Calculations on 2H-ZnSe (wavelength: 248) with HSE yield a refractive index at 248 nm on HSE06's bands of 3.42 and a birefringence at 248 nm on HSE06's bands of 0.277.
With r²SCAN+rVV10, we obtain for Br4 Cd1 Na2 (space group Pbam) a volume of 27 Å³/atom.